First-principles data

Crystal & Space group & Case & Theory & Remark & Result \\
\hline
wurtzite ZnO & P63mc & vacancy of O next to a vacancy of O, charge +2 & DFT-r2SCAN & the vacancy's electrons may be shared out unevenly & Bader charge of one Zn atom 1.3 Å from the defect center 0.65 e; mean Bader charge on 2 Zn atoms at 2.4 Å from the defect centre 1.02 e; Bader charge of one O atom 2.6 Å from the defect center -1.26 e; mean Bader charge on 2 O atoms at 2.7 Å from the defect centre -1.26 e; Bader charge of one O atom 2.8 Å from the defect center -1.25 e; Bader charge of one Zn atom 2.9 Å from the defect center 1.20 e \\
a-InGaZnO$_4$ functionalized with OH at 6.9 groups/nm² & - & surface Zn atom (bonded to 4 O; 2.6 Å below the adsorbate-free surface's top heavy atom) beside the adsorbed product of the step O-H* + O-Mg(C5H5)* → (O)2Mg* + CpH (earlier: MgCp2 binds at O-H and loses Cp as CpH), at a coverage of 0.86/nm² & r2SCAN on r2SCAN+rVV10 geometries & one small patch, and a learned potential made the glass; the surface is metastable, as it has a lower form; the product may have lower forms & ground-state Bader charge of Zn 1.30 e; Zn Bader charge (core-hole state, incl. hole charge) 1.89 e \\